First-principles data

We ran HSE06+D3(BJ) on Bi2GaInS2 in Cm and found that its E_mix (ref. InBiS and GaBiS, both C2/m) is 4.971 meV per atom.